| Formula | Space group | Case | Functional | Result |
|---|---|---|---|---|
| CsAg3Se2 | C2/m | - | an optimally tuned hybrid with spin-orbit coupling | calculated energy gap 1.19 eV |
| Sb3AsS6 | Pmc21 | Ge on As's site | r2SCAN+rVV10, against HSE06's band edges | depth of the donor charge transition level from the CBM 0.77 eV; defect acceptor level above the valence band edge 0.67 eV; depth of the defect's deepest level from the nearer band edge 0.67 eV |
| Ti2Sn3O10 | Cmm2 | Fe on Ti's site | the study of a defect (r2SCAN, against HSE06's band edges) | defect formation energy for a midgap Fermi level, minimized over the allowed atomic chemical potentials 0.61 eV |
| Ag4Zn3Al2 | P-1 | - | r2SCAN meta-GGA | net magnetization 0.00 μ_B/atom |
| Cu2Al2Te3S | C2 | - | r2SCAN+rVV10 | volume per atom 24.5 A^3/atom |
| TiSi2O6(001) | C2 | - | r2SCAN meta-GGA | VBM depth below vacuum 8.40 eV |
| Pd8Al21 | I41/a | - | r2SCAN meta-GGA | ρ 5.23 g/cm³; formation energy with respect to competing phases -2 meV per atom; crystal binding energy relative to isolated atoms 4.29 eV/atom; electronic density of states at the Fermi level N(EF) 0.23 per eV per atom |
| BeP2 | C2/c | - | HSE06 hybrid DFT | calculated smallest direct band-gap energy Eg,dir 1.66 eV |